Computed values

AgCd4P11 (110) surface in F-43m, #216
functional: r2SCAN
ionization potential: 5.3 eV

(BF3)(CF4)2(SeF4) in P1, #1, (100)-oriented surface
functional: r²SCAN+D4
surface energy: 0.1 J/m2

AcCoO3 in Pm-3m, #221
functional: r2SCAN
formation energy: -2.5 eV/atom

LaBi3Te6 in C2/m, #12, temperature: 900, bands: hse06, carriers: electrons, doping: 19
functional: strained cells' levels (r²SCAN, without spin-orbit coupling)
electrons' deformation potential: 3.5 eV

LaWB4 (211) surface in Pbam, #55
functional: r2SCAN
surface energy: 2.2 J/m2

Cu4B4TeSe7 in P2, (101) surface
functional: r2SCAN
surface energy: 0.5 J/m2

Cs2BiSb in P212121
functional: r2SCAN
formation energy: -0.6 eV/atom

AlOF in Pmn2_1, #31
functional: r2SCAN
bulk modulus: 154 GPa

Ac3C4 in Cmmm, #65
functional: r2SCAN
magnetic moment: 0.0 μB/atom

Ni2Al3Si in P-4m2, #115
functional: r2SCAN
shear modulus: 65 GPa
Young's modulus: 168 GPa

Ti2Rh5Ga in Pbam, #55
functional: r2SCAN
shear modulus: 108 GPa
Young's modulus: 281 GPa

VTcSi in P-62m, #189
functional: r2SCAN
formation energy: -0.6 eV/atom